DFT results

With HSE06 hybrid DFT, we obtain for the Al_Si–Ge_Si pair in 4H-carborundum (P6_3mc) (h-site Si next to h-site Si, N↑ − N↓ equivalent to 1 μB with defect charge 0 and 0 μB with defect charge -1) (remark: the pair isn't bound at some charges; from an extrapolated curve; such values missed their lab check) a relaxation energy (charge 0, from the geometry of charge -1) of 0.14 eV and a Huang Rhys factor (charge 0, from the geometry of charge -1) of 1.9.
Calculations on the Ag_C defect in carbon (C) (Fd-3m) (N↑ − N↓ equivalent to 2 μB at q = -1 and 1 μB at q = -2) with HSE06 hybrid DFT (remark: the spin is unsure; such values missed their lab check) yield a relaxation energy (charge -1, from the geometry of charge -2) of 0.12 eV, a Huang Rhys factor (charge -1, from the geometry of charge -2) of 3.2, an effective phonon energy (charge -1, along the -1/-2 configuration coordinate) of 36 meV, a relaxation energy (charge -2, from the geometry of charge -1) of 0.12 eV, a Huang Rhys factor (charge -2, from the geometry of charge -1) of 3.0 and an effective phonon energy (charge -2, along the -1/-2 configuration coordinate) of 39 meV.